First-principles data

1. Cr-Co-Rh compound Cr2CoRh (Pmmm): DFT-r2SCAN magnetic moment per atom 0.00 Bohr magnetons per atom
2. NpO3 (I4/mcm): DFT-r2SCAN magnetic moment per atom 0.00 Bohr magnetons per atom
3. RuSi64 (ruthenium silicide) (P-43m): DFT-r2SCAN magnetic moment per atom 0.00 Bohr magnetons per atom
4. NaLiFe(PO4)F (Pnma): r2SCAN+U magnetic moment per atom 0.00 Bohr magnetons per atom
5. Mn-Pt-Zn compound MnPt2Zn6 (C2/m): DFT-r2SCAN magnetic moment per atom 0.48 Bohr magnetons per atom
6. ZnRhTeO6 (P-31c): DFT-r2SCAN magnetic moment per atom 0.11 Bohr magnetons per atom
7. NiPt(BO3)2 (R-3): r2SCAN+U magnetic moment per atom 0.20 Bohr magnetons per atom
8. V-Cr compound V14Cr (P42/mnm): DFT-r2SCAN magnetic moment per atom 0.00 Bohr magnetons per atom
9. AgMnO3 (silver manganese oxide) (P4/mbm): r2SCAN+U magnetic moment per atom 0.00 Bohr magnetons per atom
10. Cs2CoBr4Cl2 (Immm): r2SCAN+U+rVV10 magnetic moment per atom 0.13 Bohr magnetons per atom
11. Ag5MnCl12 (silver manganese chloride) (C2/m): r2SCAN+rVV10 magnetic moment per atom 0.00 Bohr magnetons per atom
12. Ti-Fe-Pt compound TiFe2Pt9 (P4/mmm): DFT-r2SCAN magnetic moment per atom 0.00 Bohr magnetons per atom
13. Sr5Ca3MnFe7O24 (Cm): r2SCAN+U magnetic moment per atom 0.78 Bohr magnetons per atom
14. Sc-Zn-Al compound Sc11Zn4Al9 (Cmmm): DFT-r2SCAN magnetic moment per atom 0.01 Bohr magnetons per atom
15. Ni12Ga3Ge (nickel gallium germanide) (P4/mmm): DFT-r2SCAN magnetic moment per atom 0.21 Bohr magnetons per atom
16. CrPt5P (P4/mmm): DFT-r2SCAN magnetic moment per atom 0.49 Bohr magnetons per atom
17. NaBaMnCl6 (sodium barium manganese chloride) (C2): r2SCAN+U+rVV10 magnetic moment per atom 0.44 Bohr magnetons per atom
18. YScIn (P63/mmc): DFT-r2SCAN magnetic moment per atom 0.28 Bohr magnetons per atom
19. Rb2CoNpO6 (rubidium cobalt neptunium oxide) (I4/mmm): r2SCAN+U magnetic moment per atom 0.00 Bohr magnetons per atom
20. RbVCl2F (P4/mmm): r2SCAN+U magnetic moment per atom 0.00 Bohr magnetons per atom
21. RaNi4O8 (radium nickel oxide) (R-3m): r2SCAN+U magnetic moment per atom 0.00 Bohr magnetons per atom
22. PaOAt2 (R3m): r2SCAN+rVV10 magnetic moment per atom 0.25 Bohr magnetons per atom
23. Gd2Ge2O7 (gadolinium digermanate) (C2/m): DFT-r2SCAN magnetic moment per atom 0.00 Bohr magnetons per atom
24. Mn-Au-Ga compound Mn2AuGa (P4/mmm): DFT-r2SCAN magnetic moment per atom 0.00 Bohr magnetons per atom
25. Hf-Mn-Fe compound Hf5MnFe4 (P4/mmm): DFT-r2SCAN magnetic moment per atom 0.00 Bohr magnetons per atom
26. Mg-Co compound MgCo8 (I4/mmm): DFT-r2SCAN magnetic moment per atom 1.55 Bohr magnetons per atom
27. CsMo2O2(PO4)(P2O7) (P2/c): r2SCAN+U magnetic moment per atom 0.00 Bohr magnetons per atom
28. Li2CaYF8 (lithium calcium yttrium fluoride) (I-4): DFT-r2SCAN magnetic moment per atom 0.08 Bohr magnetons per atom
29. NbPd5P (niobium palladium phosphide) (P4/mmm): DFT-r2SCAN magnetic moment per atom 0.04 Bohr magnetons per atom
30. Sc2Te (scandium telluride) (Immm): DFT-r2SCAN magnetic moment per atom 0.00 Bohr magnetons per atom
31. La-Co-Sn compound LaCoSn5 (P4/mmm): DFT-r2SCAN magnetic moment per atom 0.00 Bohr magnetons per atom
32. LaNb2O6 (lanthanum niobium oxide) (C2/m): DFT-r2SCAN magnetic moment per atom 0.00 Bohr magnetons per atom